DFT results

InBiO₄ in P2/c, ion: O, by: vacancy, directions: 3 by a learned potential (on structures that it relaxed and DFT didn't) => activation energy for oxygen migration in all three dimensions by the vacancy mechanism, from a machine-learned interatomic potential 1.41 eV
hafnon (HfSiO₄), ion: O, by: vacancy, directions: 3 by a learned potential (on structures that it relaxed and DFT didn't) (remark: here with no correction for the supercell's size) => activation energy for oxygen migration in all three dimensions by the vacancy mechanism, from a machine-learned interatomic potential 1.32 eV
Gd2Sn2O7 in Fd-3m, ion: O, by: vacancy, directions: 3 by a learned potential (on structures that it relaxed and DFT didn't) => activation energy for oxygen migration in all three dimensions by the vacancy mechanism, from a machine-learned interatomic potential 0.82 eV
Na3AgSn2O6 in C2/m, ion: O, by: vacancy, directions: 3 by a learned potential (on structures that it relaxed and DFT didn't) => activation energy for oxygen migration in all three dimensions by the vacancy mechanism, from a machine-learned interatomic potential 2.44 eV
manganocolumbite (Nb₂MnO₆), ion: O, by: vacancy, directions: 3 by a learned potential (on structures that it relaxed and DFT didn't) => activation energy for oxygen migration in all three dimensions by the vacancy mechanism, from a machine-learned interatomic potential 2.08 eV